DFT results

an O vacancy with added 2 H near the interface of orthorhombic Hf0.5Zr0.5O2(100) on amorphous SiO2, 3.0 Å into the orthorhombic Hf0.5Zr0.5O2 from interface 1 by HSE06 (remark: one site in one model; this method missed its lab check) -> isotropic Zr-91 hyperfine coupling of the atom with the most spin (charge state +1) 83.7 MHz